r²SCAN+SOC + Boltzmann transport with a constant mean free path predicts that hexagonal ScIr3B4 in P63/m (r2SCAN structure) (remark: not checked against measurements) has an orbital MR (B ⊥ I, Bλ = 100 T nm, three-axis average) of 2.7 %, an orbital MR (B ⊥ I, Bλ = 1000 T nm, three-axis average) of 98 %, a longitudinal orbital magnetoresistance Δρ/ρ at Bℓ = 100 T nm, averaged over three axes of 0.74 % and a longitudinal orbital magnetoresistance Δρ/ρ at Bℓ = 1000 T nm, averaged over three axes of 15 %.
r²SCAN + Boltzmann transport with a constant mean free path predicts that tetragonal TiSb2 in I4/mcm (r2SCAN structure) (remark: not checked against measurements) has an orbital MR (B ⊥ I, Bλ = 100 T nm, three-axis average) of 3.2 %, an orbital MR (B ⊥ I, Bλ = 1000 T nm, three-axis average) of 100 %, a longitudinal orbital magnetoresistance Δρ/ρ at Bℓ = 100 T nm, averaged over three axes of 2.6 % and a longitudinal orbital magnetoresistance Δρ/ρ at Bℓ = 1000 T nm, averaged over three axes of 42 %.
LAK + Boltzmann transport with a constant mean free path predicts that MnP-type MoAs in Pnma (r2SCAN structure, axes b < a < c) (remark: not checked against measurements) has an orbital MR (B ⊥ I, Bλ = 100 T nm, three-axis average) of 1.2 %, an orbital MR (B ⊥ I, Bλ = 1000 T nm, three-axis average) of 29 %, a longitudinal orbital magnetoresistance Δρ/ρ at Bℓ = 100 T nm, averaged over three axes of 0.59 % and a longitudinal orbital magnetoresistance Δρ/ρ at Bℓ = 1000 T nm, averaged over three axes of 8.9 %.
r²SCAN + Boltzmann transport with a constant mean free path gives tetragonal SrAu2Ga2 in P4/nmm (r2SCAN structure) (remark: not checked against measurements) an orbital MR (B ⊥ I, Bλ = 100 T nm, three-axis average) of 2.6 %, an orbital MR (B ⊥ I, Bλ = 1000 T nm, three-axis average) of 77 %, a longitudinal orbital magnetoresistance Δρ/ρ at Bℓ = 100 T nm, averaged over three axes of 1.0 % and a longitudinal orbital magnetoresistance Δρ/ρ at Bℓ = 1000 T nm, averaged over three axes of 15 %.
r²SCAN+SOC + Boltzmann transport with a constant mean free path gives trigonal Ag5Pb2O6 in P-31m (r2SCAN structure) (remark: not checked against measurements) an orbital MR (B ⊥ I, Bλ = 100 T nm, three-axis average) of 0.14 %, an orbital MR (B ⊥ I, Bλ = 1000 T nm, three-axis average) of 10 %, a longitudinal orbital magnetoresistance Δρ/ρ at Bℓ = 100 T nm, averaged over three axes of 0.008 % and a longitudinal orbital magnetoresistance Δρ/ρ at Bℓ = 1000 T nm, averaged over three axes of 0.40 %.
HSE06 + Boltzmann transport with a constant mean free path predicts that hexagonal Mg2Tl in P-62m (r2SCAN structure) (remark: not checked against measurements) has an orbital MR (B ⊥ I, Bλ = 100 T nm, three-axis average) of 2.7 %, an orbital MR (B ⊥ I, Bλ = 1000 T nm, three-axis average) of 56 %, a longitudinal orbital magnetoresistance Δρ/ρ at Bℓ = 100 T nm, averaged over three axes of 0.82 % and a longitudinal orbital magnetoresistance Δρ/ρ at Bℓ = 1000 T nm, averaged over three axes of 13 %.
HSE06 + Boltzmann transport with a constant mean free path predicts that tetragonal Ta2Se8I in I422 (r2SCAN structure) (remark: not checked against measurements; without dispersion, so weakly bound layers or chains may lie too far apart; this method found a gap on its coarse mesh, which may be false) has an orbital MR (B ⊥ I, Bλ = 100 T nm, three-axis average) of 4.5 %, an orbital MR (B ⊥ I, Bλ = 1000 T nm, three-axis average) of 51 %, a longitudinal orbital magnetoresistance Δρ/ρ at Bℓ = 100 T nm, averaged over three axes of 4.2 % and a longitudinal orbital magnetoresistance Δρ/ρ at Bℓ = 1000 T nm, averaged over three axes of 61 %.
r²SCAN+SOC + Boltzmann transport with a constant mean free path predicts that orthorhombic CaPdCd in Pnma (r2SCAN structure, axes b < a < c) (remark: not checked against measurements) has an orbital MR (B ⊥ I, Bλ = 100 T nm, three-axis average) of 4.5 %, an orbital MR (B ⊥ I, Bλ = 1000 T nm, three-axis average) of 82 %, a longitudinal orbital magnetoresistance Δρ/ρ at Bℓ = 100 T nm, averaged over three axes of 1.6 % and a longitudinal orbital magnetoresistance Δρ/ρ at Bℓ = 1000 T nm, averaged over three axes of 20 %.
r²SCAN + Boltzmann transport with a constant mean free path gives cubic NbO in Pm-3m (r2SCAN structure) (remark: not checked against measurements) an orbital MR (B ⊥ I, Bλ = 100 T nm, three-axis average) of 1.2 %, an orbital MR (B ⊥ I, Bλ = 1000 T nm, three-axis average) of 32 %, a longitudinal orbital magnetoresistance Δρ/ρ at Bℓ = 100 T nm, averaged over three axes of 0.70 % and a longitudinal orbital magnetoresistance Δρ/ρ at Bℓ = 1000 T nm, averaged over three axes of 19 %.
r²SCAN + Boltzmann transport with a constant mean free path predicts that hexagonal LaPdSb in P63/mmc (r2SCAN structure) (remark: not checked against measurements; without dispersion, so weakly bound layers or chains may lie too far apart; its Fermi surface is small, so slight doping could change this greatly) has an orbital MR (B ⊥ I, Bλ = 100 T nm, three-axis average) of 2.7 %, an orbital MR (B ⊥ I, Bλ = 1000 T nm, three-axis average) of 110 %, a longitudinal orbital magnetoresistance Δρ/ρ at Bℓ = 100 T nm, averaged over three axes of 0.37 % and a longitudinal orbital magnetoresistance Δρ/ρ at Bℓ = 1000 T nm, averaged over three axes of 4.3 %.
r²SCAN + Boltzmann transport with a constant mean free path gives CaNiN in P42/mmc (r2SCAN structure) (remark: not checked against measurements) an orbital MR (B ⊥ I, Bλ = 100 T nm, three-axis average) of 0.94 %, an orbital MR (B ⊥ I, Bλ = 1000 T nm, three-axis average) of 28 %, a longitudinal orbital magnetoresistance Δρ/ρ at Bℓ = 100 T nm, averaged over three axes of 0.42 % and a longitudinal orbital magnetoresistance Δρ/ρ at Bℓ = 1000 T nm, averaged over three axes of 4.8 %.
PBEsol + Boltzmann transport with a constant mean free path predicts that Zr2SbP in P63/mmc (r2SCAN structure) (remark: not checked against measurements) has an orbital MR (B ⊥ I, Bλ = 100 T nm, three-axis average) of 4.8 %, an orbital MR (B ⊥ I, Bλ = 1000 T nm, three-axis average) of 110 %, a longitudinal orbital magnetoresistance Δρ/ρ at Bℓ = 100 T nm, averaged over three axes of 2.9 % and a longitudinal orbital magnetoresistance Δρ/ρ at Bℓ = 1000 T nm, averaged over three axes of 33 %.
r²SCAN + Boltzmann transport with a constant mean free path predicts that tetragonal PtPb4 in P4/nbm (r2SCAN structure) (remark: not checked against measurements) has an orbital MR (B ⊥ I, Bλ = 100 T nm, three-axis average) of 5.5 %, an orbital MR (B ⊥ I, Bλ = 1000 T nm, three-axis average) of 100 %, a longitudinal orbital magnetoresistance Δρ/ρ at Bℓ = 100 T nm, averaged over three axes of 2.9 % and a longitudinal orbital magnetoresistance Δρ/ρ at Bℓ = 1000 T nm, averaged over three axes of 33 %.
LAK + Boltzmann transport with a constant mean free path predicts that tetragonal Ni2B in I4/mcm (r2SCAN structure) (remark: not checked against measurements) has an orbital MR (B ⊥ I, Bλ = 100 T nm, three-axis average) of 0.60 %, an orbital MR (B ⊥ I, Bλ = 1000 T nm, three-axis average) of 19 %, a longitudinal orbital magnetoresistance Δρ/ρ at Bℓ = 100 T nm, averaged over three axes of 0.22 % and a longitudinal orbital magnetoresistance Δρ/ρ at Bℓ = 1000 T nm, averaged over three axes of 7.9 %.
PBEsol + Boltzmann transport with a constant mean free path gives YPd2Al in P63/mmc (r2SCAN structure) (remark: not checked against measurements) an orbital MR (B ⊥ I, Bλ = 100 T nm, three-axis average) of 2.2 %, an orbital MR (B ⊥ I, Bλ = 1000 T nm, three-axis average) of 44 %, a longitudinal orbital magnetoresistance Δρ/ρ at Bℓ = 100 T nm, averaged over three axes of 1.2 % and a longitudinal orbital magnetoresistance Δρ/ρ at Bℓ = 1000 T nm, averaged over three axes of 18 %.
PBEsol + Boltzmann transport with a constant mean free path gives CsCl-type LuPd in Pm-3m (r2SCAN structure) (remark: not checked against measurements) an orbital MR (B ⊥ I, Bλ = 100 T nm, three-axis average) of 0.53 %, an orbital MR (B ⊥ I, Bλ = 1000 T nm, three-axis average) of 14 %, a longitudinal orbital magnetoresistance Δρ/ρ at Bℓ = 100 T nm, averaged over three axes of 0.44 % and a longitudinal orbital magnetoresistance Δρ/ρ at Bℓ = 1000 T nm, averaged over three axes of 9.5 %.
r²SCAN + Boltzmann transport with a constant mean free path gives orthorhombic Nb5Ga13 in Cmmm (r2SCAN structure, axes c < a < b) (remark: not checked against measurements) an orbital MR (B ⊥ I, Bλ = 100 T nm, three-axis average) of 3.7 %, an orbital MR (B ⊥ I, Bλ = 1000 T nm, three-axis average) of 95 %, a longitudinal orbital magnetoresistance Δρ/ρ at Bℓ = 100 T nm, averaged over three axes of 1.2 % and a longitudinal orbital magnetoresistance Δρ/ρ at Bℓ = 1000 T nm, averaged over three axes of 17 %.
LAK + Boltzmann transport with a constant mean free path gives inverse perovskite La3InN (r2SCAN structure) (remark: not checked against measurements; without dispersion, so weakly bound layers or chains may lie too far apart) an orbital MR (B ⊥ I, Bλ = 100 T nm, three-axis average) of 1.1 %, an orbital MR (B ⊥ I, Bλ = 1000 T nm, three-axis average) of 19 %, a longitudinal orbital magnetoresistance Δρ/ρ at Bℓ = 100 T nm, averaged over three axes of 0.27 % and a longitudinal orbital magnetoresistance Δρ/ρ at Bℓ = 1000 T nm, averaged over three axes of 2.8 %.
r²SCAN + Boltzmann transport with a constant mean free path predicts that Pu2C3-type La2C3 (r2SCAN structure) (remark: not checked against measurements) has an orbital MR (B ⊥ I, Bλ = 100 T nm, three-axis average) of 3.3 %, an orbital MR (B ⊥ I, Bλ = 1000 T nm, three-axis average) of 78 %, a longitudinal orbital magnetoresistance Δρ/ρ at Bℓ = 100 T nm, averaged over three axes of 1.4 % and a longitudinal orbital magnetoresistance Δρ/ρ at Bℓ = 1000 T nm, averaged over three axes of 20 %.
r²SCAN + Boltzmann transport with a constant mean free path predicts that hexagonal Ca2Ni12As7 in P-6 (r2SCAN structure) (remark: not checked against measurements) has an orbital MR (B ⊥ I, Bλ = 100 T nm, three-axis average) of 2.7 %, an orbital MR (B ⊥ I, Bλ = 1000 T nm, three-axis average) of 78 %, a longitudinal orbital magnetoresistance Δρ/ρ at Bℓ = 100 T nm, averaged over three axes of 1.5 % and a longitudinal orbital magnetoresistance Δρ/ρ at Bℓ = 1000 T nm, averaged over three axes of 30 %.
r²SCAN+SOC + Boltzmann transport with a constant mean free path gives EuGe2-type BaSi2 (r2SCAN structure) (remark: not checked against measurements) an orbital MR (B ⊥ I, Bλ = 100 T nm, three-axis average) of 1.3 %, an orbital MR (B ⊥ I, Bλ = 1000 T nm, three-axis average) of 46 %, a longitudinal orbital magnetoresistance Δρ/ρ at Bℓ = 100 T nm, averaged over three axes of 0.82 % and a longitudinal orbital magnetoresistance Δρ/ρ at Bℓ = 1000 T nm, averaged over three axes of 25 %.
HSE06 + Boltzmann transport with a constant mean free path predicts that WC-type NbN in P-6m2 (r2SCAN structure) (remark: not checked against measurements; its Fermi surface is small, so slight doping could change this greatly) has an orbital MR (B ⊥ I, Bλ = 100 T nm, three-axis average) of 1.6 %, an orbital MR (B ⊥ I, Bλ = 1000 T nm, three-axis average) of 130 %, a longitudinal orbital magnetoresistance Δρ/ρ at Bℓ = 100 T nm, averaged over three axes of 0.024 % and a longitudinal orbital magnetoresistance Δρ/ρ at Bℓ = 1000 T nm, averaged over three axes of 0.52 %.
LAK + Boltzmann transport with a constant mean free path predicts that trigonal Hg3NbF6 in P-31m (r2SCAN structure) (remark: not checked against measurements; without dispersion, so weakly bound layers or chains may lie too far apart) has an orbital MR (B ⊥ I, Bλ = 100 T nm, three-axis average) of 0.81 %, an orbital MR (B ⊥ I, Bλ = 1000 T nm, three-axis average) of 25 %, a longitudinal orbital magnetoresistance Δρ/ρ at Bℓ = 100 T nm, averaged over three axes of 0.14 % and a longitudinal orbital magnetoresistance Δρ/ρ at Bℓ = 1000 T nm, averaged over three axes of 1.7 %.
LAK + Boltzmann transport with a constant mean free path gives Ni3Si in Pm-3m (r2SCAN structure) (remark: not checked against measurements) an orbital MR (B ⊥ I, Bλ = 100 T nm, three-axis average) of 0.62 %, an orbital MR (B ⊥ I, Bλ = 1000 T nm, three-axis average) of 29 %, a longitudinal orbital magnetoresistance Δρ/ρ at Bℓ = 100 T nm, averaged over three axes of 0.075 % and a longitudinal orbital magnetoresistance Δρ/ρ at Bℓ = 1000 T nm, averaged over three axes of 1.5 %.
r²SCAN+SOC + Boltzmann transport with a constant mean free path gives CsCl-type LuZn (r2SCAN structure) (remark: not checked against measurements) an orbital MR (B ⊥ I, Bλ = 100 T nm, three-axis average) of 1.1 %, an orbital MR (B ⊥ I, Bλ = 1000 T nm, three-axis average) of 22 %, a longitudinal orbital magnetoresistance Δρ/ρ at Bℓ = 100 T nm, averaged over three axes of 0.19 % and a longitudinal orbital magnetoresistance Δρ/ρ at Bℓ = 1000 T nm, averaged over three axes of 5.4 %.
r²SCAN+SOC + Boltzmann transport with a constant mean free path gives W3NiB3 in Cmcm (r2SCAN structure, axes a < b < c) (remark: not checked against measurements) an orbital MR (B ⊥ I, Bλ = 100 T nm, three-axis average) of 1.6 %, an orbital MR (B ⊥ I, Bλ = 1000 T nm, three-axis average) of 43 %, a longitudinal orbital magnetoresistance Δρ/ρ at Bℓ = 100 T nm, averaged over three axes of 0.41 % and a longitudinal orbital magnetoresistance Δρ/ρ at Bℓ = 1000 T nm, averaged over three axes of 11 %.
r²SCAN + Boltzmann transport with a constant mean free path predicts that orthorhombic LaNi2AsN in Cmcm (r2SCAN structure, axes a < c < b) (remark: not checked against measurements) has an orbital MR (B ⊥ I, Bλ = 100 T nm, three-axis average) of 2.1 %, an orbital MR (B ⊥ I, Bλ = 1000 T nm, three-axis average) of 50 %, a longitudinal orbital magnetoresistance Δρ/ρ at Bℓ = 100 T nm, averaged over three axes of 0.71 % and a longitudinal orbital magnetoresistance Δρ/ρ at Bℓ = 1000 T nm, averaged over three axes of 14 %.
LAK + Boltzmann transport with a constant mean free path gives tetragonal Ta2Co in I4/mcm (r2SCAN structure) (remark: not checked against measurements) an orbital MR (B ⊥ I, Bλ = 100 T nm, three-axis average) of 2.2 %, an orbital MR (B ⊥ I, Bλ = 1000 T nm, three-axis average) of 50 %, a longitudinal orbital magnetoresistance Δρ/ρ at Bℓ = 100 T nm, averaged over three axes of 1.1 % and a longitudinal orbital magnetoresistance Δρ/ρ at Bℓ = 1000 T nm, averaged over three axes of 23 %.
PBEsol + Boltzmann transport with a constant mean free path predicts that ScCoB4 in Pbam (r2SCAN structure, axes c < a < b) (remark: not checked against measurements) has an orbital MR (B ⊥ I, Bλ = 100 T nm, three-axis average) of 1.5 %, an orbital MR (B ⊥ I, Bλ = 1000 T nm, three-axis average) of 43 %, a longitudinal orbital magnetoresistance Δρ/ρ at Bℓ = 100 T nm, averaged over three axes of 0.62 % and a longitudinal orbital magnetoresistance Δρ/ρ at Bℓ = 1000 T nm, averaged over three axes of 15 %.
PBEsol + Boltzmann transport with a constant mean free path gives L12 LaPb3 (r2SCAN structure) (remark: not checked against measurements) an orbital MR (B ⊥ I, Bλ = 100 T nm, three-axis average) of 2.9 %, an orbital MR (B ⊥ I, Bλ = 1000 T nm, three-axis average) of 53 %, a longitudinal orbital magnetoresistance Δρ/ρ at Bℓ = 100 T nm, averaged over three axes of 2.1 % and a longitudinal orbital magnetoresistance Δρ/ρ at Bℓ = 1000 T nm, averaged over three axes of 37 %.
PBEsol + Boltzmann transport with a constant mean free path gives LuGe2 in Cmcm (r2SCAN structure, axes c < a < b) (remark: not checked against measurements) an orbital MR (B ⊥ I, Bλ = 100 T nm, three-axis average) of 1.9 %, an orbital MR (B ⊥ I, Bλ = 1000 T nm, three-axis average) of 47 %, a longitudinal orbital magnetoresistance Δρ/ρ at Bℓ = 100 T nm, averaged over three axes of 0.90 % and a longitudinal orbital magnetoresistance Δρ/ρ at Bℓ = 1000 T nm, averaged over three axes of 20 %.
r²SCAN + Boltzmann transport with a constant mean free path predicts that orthorhombic Pd2In in Pnma (r2SCAN structure, axes b < a < c) (remark: not checked against measurements) has an orbital MR (B ⊥ I, Bλ = 100 T nm, three-axis average) of 2.9 %, an orbital MR (B ⊥ I, Bλ = 1000 T nm, three-axis average) of 54 %, a longitudinal orbital magnetoresistance Δρ/ρ at Bℓ = 100 T nm, averaged over three axes of 2.2 % and a longitudinal orbital magnetoresistance Δρ/ρ at Bℓ = 1000 T nm, averaged over three axes of 36 %.